Calculations on the (001) face of Si2 Ta1 (space group #139) (12.3 Å thick film) with DFT-PBEsol yield a theoretical energy gap of 0.00 eV. When bulk Si2 Ta1 (P6222) is measured, the band gap is 0 eV (a metal, no gap).